DFT results

Crystal, Symmetry, Case, Theory, Result
VSF₃, "P2₁/c, monoclinic", evaluated at temperature T = 300 K, r2SCAN+U, lattice thermal conductivity (κl) along [100] 1.3 W m⁻¹ K⁻¹; b-direction phonon thermal conductivity kph 2.0 W m⁻¹ K⁻¹; c-axis lattice thermal conductivity 1.9 W m⁻¹ K⁻¹
FeSr₂O₃, "Immm, orthorhombic", evaluated at temperature T = 600 K, r2SCAN+U, lattice thermal conductivity (κl) along [100] 2.6 W m⁻¹ K⁻¹; b-direction phonon thermal conductivity kph 3.9 W m⁻¹ K⁻¹; c-axis lattice thermal conductivity 3.5 W m⁻¹ K⁻¹
Sn₂Ca₃O₇, "Cmc2₁, orthorhombic", evaluated at temperature T = 300 K, r²SCAN, lattice thermal conductivity (κl) along [100] 4.1 W m⁻¹ K⁻¹; b-direction phonon thermal conductivity kph 4.9 W m⁻¹ K⁻¹; c-axis lattice thermal conductivity 5.3 W m⁻¹ K⁻¹
Zn2MnO4, P4322, at 300 K, r2SCAN+U, κ_lat 12 W m⁻¹ K⁻¹; lattice thermal conductivity κ_pure of isotopically pure material 12 W m⁻¹ K⁻¹; lattice thermal conductivity of a polycrystal with 100 nm grains 4.9 W m⁻¹ K⁻¹; lattice thermal diffusivity αL 4.0 mm²/s; volumetric heat capacity at constant volume 3.05 MJ/(m³ K); specific-heat-weighted anharmonic phonon linewidth in percent of frequency 1.8